First-principles data

| Formula | Symmetry | Case | Functional | Remark | Result |
|---|---|---|---|---|---|
| ZnHgMgTe3 | Cm | (010) facet, 8.9 Å thick | r²SCAN+D4 | - | surface energy σ 0.34 J m-2 |
| ordered Na0.8Li0.2I | Immm | (100) facet, 6.7 Å thick | r²SCAN | - | EA 2.00 eV |
| CoPtCu2 | I-4m2 | (100) surface, 3.7 Å film | PBEsol+DMFT | - | largest screened d-shell local moment in the paramagnetic phase 1.867 μB; maximum instantaneous local moment of a d shell 1.969 μB |
| Zr3HfS6Se2 | Cm | Bi_Se (site 1 of 2), x_Bi = 25% | HSE06+D3(BJ) | - | computed largest E_g near the Fermi energy 0.368 eV; computed ε(lowest unoccupied) − ε(highest occupied) 0.000 eV |
| PdGeS | Pca21 | - | r²SCAN | - | unit cell dimension a 5.909 Å; length of lattice vector b 5.968 Å; length of lattice vector c 5.872 Å |
| NaLa2FeO6 | R-3 | neutral H interstitial, 30-atom cell | GAM | - | total magnetic moment per cell 8.001 μB; largest atomic spin magnetic moment 2.500 μB |
| VCuAl | P4/nmm | - | WC | - | D(E) averaged from about 0.4 eV below to about 0.4 eV above E_F 0.587 states/eV per atom |
| AgBa2SbO6 | I4/m | - | r²SCAN | - | computed band gap 1.00 eV |
| Mn2PtNi5La4Si8 | I-42m | - | SevenNet-l3i5 (machine-learned potential) | - | bulk elastic modulus 104 GPa |
| Ni3Mg5O8 | R-3m | neutral Va_O (next to 4 Mg and 2 Ni), 32-site supercell | r²SCAN | doubtful: the moment doesn't fit the electron count, so bands are partly filled on this k-mesh | computed largest E_g near the Fermi energy 0.620 eV; computed ε(lowest unoccupied) − ε(highest occupied) 0.000 eV |
| ordered Ge0.6Si0.4 | I4_1/amd | (001) facet, slab thickness 13.9 Å, H-passivated | PBEsol | - | ionization potential 4.65 eV |
| Al3GaN2As2 | Pm | Zn_Al (site 1 of 3), 1/12 substitution | HSE06 | doubtful | D(E) averaged from about 0.4 eV below to about 0.4 eV above E_F 0.103 states/eV per atom |